First-principles data

formula	symmetry	case	functional	remark	result
tetragonal AgCa2Ga6Sn	P-4m2	neutral tin-on-calcium antisite (Sn_Ca), 30-atom cell	optB88-vdW	-	N(E) within ~0.4 eV of EF 0.288 states/eV per atom
Sn5Ge8C	Cm	neutral Ge vacancy (site 3 of 8), 42-atom cell, from the pure elements	LDA	doubtful: it includes the strain energy of another functional's geometry	E_form 1.56 eV
NbWSe4	Cm	-	HSE06+D3(BJ)	-	N(E) within ~0.4 eV of EF 0.313 states/eV per atom
(100)-oriented monoclinic InPt2Y surface	P2_1/m	10.5 Å film	r²SCAN	-	workfunction 3.57 eV
monoclinic H2Rb2Te	C2/c	-	GGA-PBEsol	-	frequency of the lowest Γ-point optical mode (negative values denote imaginary frequencies) -109.7 cm-1
(11-20)-oriented hexagonal CrIr surface	P-6m2	4.0 Å film	r²SCAN	-	largest on-site spin moment 3.935 μB
GeSbTe3	R3m	sheet, 1 layer	rVV10	-	energy of cleavage 0.48 J/m2
cubic ordered FeIrMnAl0.75Ga0.25	P-43m	-	LDA	-	N(E) within ~0.4 eV of EF 1.066 states/eV per atom; spin polarisation of the electronic states near the Fermi level 18.71 %; largest on-site spin moment 2.372 μB
MgBeSe2	Cm	(010) surface, 9.6 Å film	r²SCAN	-	E_vac − E_VBM 6.22 eV
ScInN2	P4mm	neutral In vacancy (site 2 of 3), 48-atom cell, from the pure elements	vdW-DF2	doubtful: it includes the strain energy of another functional's geometry	E_form 2.54 eV
Y8P3Se4S	R-3m	-	MVS	-	N(E) within ~0.4 eV of EF 0.326 states/eV per atom
(10-10)-oriented trigonal NiPd2Te6 surface	P-31m	17.9 Å film	SOGGA	-	N(E) within ~0.2 eV of EF 0.498 states/eV per atom
rhombohedral Al4CuNi2	R-3m	-	optB88-vdW	-	N(E) within ~0.2 eV of EF 0.340 states/eV per atom
(111)-oriented cubic VW surface	Fd-3m	14.1 Å film	HISS	-	computed energy band gap 0.00 eV
monoclinic C5Si4Ti	Cm	substitutional phosphorus impurity at the silicon site (P_Si) (site 4 of 4), 1 in 12	LDA	doubtful	net magnetic moment of the simulation cell (spin only) 0.000 μB; largest on-site spin moment 0.000 μB
hexagonal GaHf6Sb2	P-62m	-	HSE	-	N(E) within ~0.4 eV of EF 0.282 states/eV per atom